With r2SCAN on HSE06 geometries, we obtain for B on Al's site next to interstitial N in wurtzite AlN (P63mc) (charge 0, spin 1/2, about Cs symmetry, nucleus: Al with 5 N at 1.92 to 2.07 Å, 2.07 Å from the atom with the most spin) an e²qQ/h of ²⁷Al of 2.11 MHz and a Voronoi spin population of the atom of -0.004 electrons. With HSE06 ΔSCF on r2SCAN+rVV10 geometries, we obtain for a surface O atom (bonded to Hf, and to Si of the adsorbate; accepting an H bond from O; 1.0 Å below the adsorbate-free surface's top heavy atom) beside reacted SiI4 (split into I3Si (on O) and I (on Hf)) on non-crystalline HfO2 carrying 6.7 OH per nm² of surface (coverage 0.84 × 10¹⁴ cm⁻²) (remark: its lab check passed, but had no case like this; one small patch, and a learned potential made the glass; other products may be lower) an E_B(O 1s) (adsorbate-free surface E_vac = 0, calibrated to one experimental line) of 535.76 eV and an O 1s BE shift from the substrate signal of 1.41 eV. Calculations on CH4 adsorbed on Si-terminated MnP-type RhSi(011) (axes b < a < c) precovered with 8.8 CH3 per nm² (A = 1.58 nm²) with rev-vdW-DF2 (remark: this method missed its lab check on clean surfaces; the layer rearranges into a lower form than its reference; the search may have missed a lower arrangement of the layer) yield an adsorption energy ΔE_ads (exothermic negative) of -0.13 eV and an E_ads − E_ads(clean surface), positive if weaker of 0.02 eV. Calculations on a heterostructure of monolayer PtSe2 on polar monolayer CuBiP2Se6 (commensurate √3×√3/1×1 stack, 30° relative rotation, matching strain applied to the polar layer, its dipole moment directed away from PtSe2, which faces its copper-free side) with HSE06-D3(BJ) on r2SCAN+rVV10 geometries (remark: not checked against measurements) yield a ΔV (vacuum above minus vacuum below) of -0.374 V. Calculations on Ru in an interstitial position (Ru_i) in hafnon (hafnium silicate) (at the lowest point of the migration energy curve) with r²SCAN (remark: not checked against measurements) yield a V_rel (q = +1, E_F = VBM) of 9.3 Å³ and a ΔV_rel (q = +1, E_F = E_C) of 13.3 Å³. Calculations on the reaction Al-N-H* + BCl3 → Al-N-BCl2* + HCl (next cycle's ligand exchange; following N-H* + AlMe3 → N-AlMe2* + CH4 and then N-AlMe2* + NH3 → N-AlMe(NH2)* + CH4 and then N-AlMe(NH2)* + NH3 → N-Al(NH2)2* + CH4; the grafted Al is bonded to one N and two NH2 of the surface) on β-Si3N4(0001) surface with 6.0 NH2/nm² and 6.0 NH/nm² (simulation cell of area 1.50 nm²) with rev-vdW-DF2//r2SCAN+rVV10 (remark: not checked against measurements) yield an adsorption energy E_ads of the reactant (negative = exothermic) of -2.01 eV, an E_rxn (non-interacting reactants to non-interacting products) of -0.80 eV, a reaction energy from separated reactants to separated products at the most favorable site found of -0.90 eV, an E(adsorbed products before desorption) − E(separated reactants) of -1.32 eV and a desorption energy of the gaseous byproduct of 0.51 eV. With r2SCAN+rVV10, we obtain for single layer Sn2SeTe of SnS type (upper: Sn and Se, lower: Sn and Te) (polar input structure, geometry optimized) (remark: not checked against measurements) a Z_eff per metal atom over its polar displacement of 5.3 e. Calculations on the gas-phase reaction TiI(OMe)3 → Ti(OMe)3 + I with a collision-limit estimate on ωB97M-V//PBE0-D3(BJ) (remark: not checked against measurements; unsure, as CCSD(T) disagrees) yield an upper-limit estimate of log10(k_∞ / s⁻¹) at T = 200 °C of -10.1, an upper-limit estimate of log10(k_∞ / s⁻¹) at T = 300 °C of -5.3 and an upper-limit estimate of log10(k_∞ / s⁻¹) at T = 400 °C of -1.9. With PBEsol + harmonic transition-state theory on rescaled r2SCAN geometries and vibrations, we obtain for He hopping between interstitial positions in titanium aluminide (P4/mmm, tetragonal) (maximum over directions, along [001], 1 bar of helium, treated as a dilute solid solution with no compound phases) (remark: not checked against measurements; run without spin, though r2SCAN would give the crystal moments) a log10 P (permeability in atoms/m/s, T = 100 °C) of -32.2, a log10 P (permeability in atoms/m/s, T = 400 °C) of -10.5 and a log10 P (permeability in atoms/m/s, T = 800 °C) of -0.5. Calculations on Ga on Zn's site in ZnTe (F-43m) (charge +1, no free-carrier scattering, 1e20 defects/cm³) with r2SCAN + T-matrix and Boltzmann transport (remark: this method missed its lab check on dopants that give free carriers) yield a LTC at 300 K with the defect modelled solely by its mass difference ΔM of 18.1 W/mK. With optB86b-vdW on r2SCAN geometries, we obtain for K migration by the vacancy mechanism in NiSi (Pnma) (on Si's site, paired with a vacancy of Si, axes b < a < c, rich limits set by the pure elements or spontaneous vacancies, ignoring other compounds) (remark: the same calculation in r2SCAN missed its lab check; an upper bound; diffusion in real samples may be far faster) a Ni-rich activation energy for diffusion via equilibrium vacancies of 1.01 eV and a Si-rich activation energy for diffusion via equilibrium vacancies of 2.00 eV. Calculations on Al on Si's site next to F on C's site in 4H-SiC (P63mc) (4H polytype, charge +1, spin 1/2, on the hexagonal site of Si and the quasi-cubic site of C, about Cs symmetry, nucleus: Si with 4 C at 1.88 to 1.92 Å, 2.91 Å from the atom with the most spin, mean of 2 alike) with HSE06 (remark: this charge is never the stable one) yield a Voronoi spin population of the atom of 0.010 electrons, a l = 0 projected spin population in the atom's PAW sphere of 0.002 electrons, a p-projected spin magnetization within the atom's PAW sphere of 0.002 electrons and an atomic d spin population ρ_d (PAW sphere) of 0.002 electrons. Calculations on CH2CH2OH adsorbed on Mo(110) already carrying 10.7 CO adsorbates per square nanometre (A = 1.12 nm²) with rev-vdW-DF2 yield a shortest adsorbate-to-substrate C–Mo bond distance of 2.34 Å, a shortest adsorbate-to-substrate H–Mo bond distance of 2.15 Å, a shortest adsorbate-to-substrate O–Mo bond distance of 2.25 Å, a r_max(C–H), adsorbate-internal bonds of 1.12 Å, an intramolecular C–C bond length of the adsorbed species of 1.50 Å and a d(C–O) in the adsorbate of 1.49 Å. Calculations on (001)-oriented polar orthorhombic Hf0.5Zr0.5O2 (space group Pca2_1) between short-circuited zirconium-terminated ZrB2(0001) electrodes (8 cation planes thick, ordered alloy, AlB2-type ZrB2 strained to fit the film, abrupt single-domain model, polarization counted from cubic fluorite, polarized from bottom to top, with one O moved from the film's outermost layer into the electrode at the top interface, one per 79 Å², neutral cell, planes counted from the interface that the polarization points away from) with r2SCAN+rVV10 (remark: not checked against measurements; the moved atom left the layer that it was put in; the film became distorted at an interface) yield an avg. cation Bader charge, cation plane no. 1 of 2.21 e, an avg. cation Bader charge, cation plane no. 2 of 2.67 e, an avg. cation Bader charge, cation plane no. 3 of 2.67 e, an avg. cation Bader charge, cation plane no. 4 of 2.67 e, an avg. cation Bader charge, cation plane no. 5 of 2.67 e and an avg. cation Bader charge, cation plane no. 6 of 2.64 e. With LAK on r2SCAN geometries, we obtain for an O atom (bonded to 2 In and 1 Ga; 2.91 Å from the defect) at an O vacancy (charge 0; the missing O was bonded to 1 In and 2 Ga; nearest metals In at 1.6 Å, Ga at 1.7 Å, Ga at 2.2 Å, Zn at 3.4 Å and Zn at 3.5 Å) in amorphous mixed oxide of indium, gallium and zinc in the atomic proportions 2:1:1 (remark: such values missed their lab check; a learned potential made the glass) an oxygen-17 quadrupolar coupling C_Q of 4.67 MHz. Calculations on the reaction O-H* + Si(OMe)4 + H2O → O-Si(OMe)3* + MeOH + H2O (first ligand exchange) on α-cristobalite SiO2(101) with 4.9 single silanols per nm² (1.63 nm² cell) with r2SCAN+rVV10 (remark: the saddle covers only part of the step) yield a TS imaginary frequency (lower bound) of 756 cm⁻¹. Calculations on solid Hf(C11H20N3)(iPr-guan)(NMe2)2 (C11H20N3 has SMILES CC(C)(C)n1ccn(C(C)(C)C)c1=[N-]) (molecular crystal, s.g. P212121, 4 f.u. per primitive cell, hypothetical, titanium-analogue packing) with PBE0-D4//rev-vdW-DF2 (remark: the same calculation in rev-vdW-DF2 missed its lab check on differences between like compounds) yield an energy of sublimation in the static-lattice approximation of 118.8 kJ/mol, an estimated sublimation enthalpy ΔH_sub at 298 K (static ΔE_sub − 2RT) of 113.8 kJ/mol and a D4 dispersion correction to the static sublimation energy of 141.8 kJ/mol. With PBEsol ΔSCF on r2SCAN+rVV10 geometries, we obtain for an N atom (bonded to 2 C and Si, and to Zn of the surface; one of 2 alike) of intact adsorbed SiMe2(NMe2)2 on hydroxylated wurtzite ZnO(0001) with a bridging OH density of 5.6 × 10¹⁴ cm⁻² (coverage 0.92 × 10¹⁴ cm⁻²) (remark: its lab check passed, but had no case like this; the slab has an unscreened polarization field; the slab's own field lowers the top's lines by roughly 0.2 eV against the substrate's; a bond of the surface opens) an E_B(N 1s) (adsorbate-free surface E_vac = 0, calibrated to one experimental line) of 402.44 eV. With optB88-vdW//rev-vdW-DF2, we obtain for the cleavage of adsorbed Ni(CH2CHCH2)2 to adsorbed Ni(CH2CHCH2)(CH2CCH2) plus adsorbed H on Ni-terminated δ-Ni2Si(100) (b < a < c) precovered to 22.9 Ni per nm² (A = 1.05 nm²) (remark: the same calculation in rev-vdW-DF2 missed its lab check on clean surfaces' barriers; close to its periodic image, so may depend on the cell's size; an adsorbed state may be short-lived; the program warned about an electronic state; only an estimate, as no saddle converged) an E_a from the adsorbed reactant of 1.10 eV. Calculations on the reaction SiH2Br2* → SiH2Br* + Br* on Sc/Si-terminated ScSi(010) (axes c < a < b) with harmonic transition-state theory on rev-vdW-DF2 (remark: this method missed its lab check on barriers; a bond is so stretched that an adsorbate may be little more than its pieces; it probably has a faster way to split; no saddle was found on the path) yield a log10 k_b (s⁻¹ per site, unit coverages) at 300 °C of 6.6. With PW6B95-D3(BJ)//ωB97X-D3(BJ) (ωB97X-V for some structures), we obtain for the gas-phase ligand exchange Ru(acac)2(CO)2 + Al(CH3)3 → Ru(acac)(CH3)(CO)2 + Al(acac)(CH3)2 (acac: acetylacetonate) (remark: not checked against measurements) a H(TS) − H(separated reactants) at 298 K on the singlet (S = 0) surface of 6.7 kJ/mol. With rev-vdW-DF2, we obtain for hfac* + CH3OH* → Hhfac* + CH3O* on Ir(211) (Hhfac: hexafluoroacetylacetone (enol), hfac: hexafluoroacetylacetonate) an O–H distance in the transition state, breaking bond of 1.18 Å, an O–H distance in the transition state, forming bond of 1.29 Å, a modulus of the imaginary harmonic frequency of the transition structure on a rigid slab of 756 cm⁻¹, a net atomic Bader charges summed over the adsorbate in the transition state of -1.12 e and a zero-point vibrational energy correction to the forward reaction barrier of -0.12 eV. Calculations on the mean spectrum of 8 random O atoms in amorphous In-Ga-Zn oxide (In:Ga:Zn = 5:1:6) (defect-free, quenched sample 5, 1 eV broadening, energy scale calibrated to ZnO's measured peak) with r2SCAN with a full core hole (remark: not checked against measurements; a learned potential made the glass) yield an O K-edge absorption cross section at the 1st of 2 peaks of 0.83 Mb and a σ_abs at O K-edge peak 2 of 2 of 0.77 Mb. Calculations on a Ga atom (bonded to 5 O at 1.86 to 2.08 Å) (the higher in coupling of 2 such) in amorphous In-Ga oxide (In:Ga = 2:1) (defect-free, quenched sample 4) with r2SCAN with semicore states (remark: such values missed their lab check; a learned potential made the glass) yield a ⁷¹Ga quadrupole coupling constant (C_Q) of -25.8 MHz.